Compound, Space group, Theory, Result
CaSnAs, P4/nmm, PBEsol, crystallographic density Dx 4.92 g/cm³; density of states at the Fermi level 0.24 per eV per atom
KLaCu2Sb2S6, Pmn2_1, r2SCAN, net magnetization 0.00 μ_B/atom